Q: What does HSE06 with spin–orbit coupling give for zirconium silicon telluride (P4/nmm, #129)?
A: The undoped Seebeck coefficient with scattering by density of states (300 K) is 3 μV/K, the undoped Seebeck coefficient with scattering by density of states (600 K) is 8 μV/K and the undoped Seebeck coefficient with scattering by density of states (900 K) is 12 μV/K.

Task: estimate the r²SCAN+U+rVV10 result for RbCrCl3 (P-1, #2) (T = 300 K).
Answer: frequency below which heat is carried in 100 nm grains (50%) 37 cm-1 and frequency below which heat is carried in 100 nm grains (90%) 138 cm-1

Task: estimate the r2SCAN result for ZnInGaSe2S2 (P1) (remark: signs depend on the cell's orientation).
Answer: ions' part of the Pockels coefficient (r41) -0.79 pm/V, ions' part of the Pockels coefficient (r52) -0.73 pm/V, ions' part of the Pockels coefficient (r63) -0.36 pm/V, ions' part of the Pockels coefficient (r43) -0.20 pm/V, ions' part of the Pockels coefficient (r11) -0.21 pm/V and ions' part of the Pockels coefficient (r53) -0.23 pm/V

Task: estimate the r2SCAN result for monoclinic gadolinium tungstate (T = 600 K).
Answer: median free path (heat carriers) 7.8 nm, median speed (heat carriers) 2.0 km/s and median lifetime (heat carriers) 3.5 ps